NiGeO3 (space group R-3, #148) / r2SCAN+U / per-atom electron population of the occupied Ni(3d) states: 8.2 / Ni 3d-band center vs. VBM (occupied states): -2.30 eV / per-atom electron population of the occupied Ge(4s) states: 0.6 / Ge 4s-band center vs. VBM (occupied states): -7.73 eV / per-atom electron population of the occupied Ge(4p) states: 0.9 / Ge 4p-band center vs. VBM (occupied states): -4.76 eV
HgZn3(CO3)4 (space group R32) / DFT-r2SCAN / nearest-neighbour C–O distance: 1.28 Å / nearest-neighbour Zn–O distance: 2.04 Å / nearest-neighbour Hg–O distance: 2.39 Å
Er2Mg (space group I4/mmm, #139) / DFT-r2SCAN / perceptual lightness L*: 78 / redness (a*): 2 / CIELAB yellow-blue coordinate b*: -7 / C* value in CIELAB color space: 7
uranyl metaborate (UB2O6) (space group C2/c, #15) / r2SCAN+rVV10 shifted to the HSE06 gap / direct absorption edge (α = 1 μm⁻¹): 4.86 eV / calculated absorption threshold measured from the band-gap energy: 0.08 eV / direct absorption edge (α = 10 μm⁻¹): 5.37 eV / direct optical absorption coefficient α at λ = 589 nm: 0.00 per μm / maximum theoretical PV efficiency for a 0.5-micrometer-thick absorber (direct absorption only): 0.0 %
MgPd4Cu3 (space group P4/mmm, #123) / DFT-r2SCAN / real part of the dielectric function at 633 nm: -9.3 / ε″(633 nm): 20
Ru4GaAl3 (space group Pmmm, #47) / DFT-r2SCAN / Im ε_inter at ħω = 0.5 eV: 37 / Im ε_inter at ħω = 0.75 eV: 10 / Im ε_inter at ħω = 1 eV: 4.6 / Im ε_inter at ħω = 1.25 eV: 2.5 / Im ε_inter at ħω = 1.5 eV: 1.5 / Im ε_inter at ħω = 2 eV: 2.5
C16H9NO6 (space group Pc, #7) / r2SCAN+rVV10 / effective mass mn* for electrons 4° away from [101]: 3.5 mₑ / effective electron mass at 22° to the a direction: 5.7 mₑ / electron m* (∥ b): 16 mₑ
Cs2NaVF6 (space group C2/m) / r2SCAN+U shifted to the HSE06 gap / static refractive index n(0): 1.51 / high-frequency dielectric constant: 2.27 / n(589 nm): 1.52 / long-wavelength birefringence: 0.004 / Δn at 589 nm: 0.004 / Abbe number: 81
MgPd7Te2 (space group I4/mmm, #139) / DFT-r2SCAN / real part of the dielectric function at 633 nm: -9.4 / ε″(633 nm): 25
C20H11ClN2O2 (space group P-1) / r2SCAN+rVV10 / volume per atom: 10.1 Å³/atom
RhCu8 (space group I4/mmm, #139) / DFT-r2SCAN / volume per atom: 11.8 Å³/atom
Rb2KVF6 (space group P-1, #2) / r2SCAN+U / magnetization M: 0.20 μB per atom
RbLiSiF6 (space group P312, #149) / DFT-r2SCAN / volume per atom: 14.6 Å³/atom
YScV2O8 (space group I-4m2, #119) / DFT-r2SCAN / Bader partial charge averaged over Y sites: 2.30 e / Bader partial charge averaged over Sc sites: 2.19 e / Bader partial charge averaged over V sites: 2.27 e / Bader partial charge averaged over O sites: -1.13 e
AlWO4 (space group C2/m, #12) / r2SCAN+U / m*_DOS (electrons): 7.8 mₑ / effective density of states at the conduction band edge at 300 K: 5.4e+20 per cm³ / energy separation to the next conduction band: 0.66 eV / hole effective mass: 10 mₑ / hole DOS mass mdh: 21 mₑ / Nv at 300 K: 2.4e+21 per cm³
K2HoScTe4 (space group P2/m) / DFT-HSE06 (remark: 4f levels left out) / calculated band gap Eg: 1.70 eV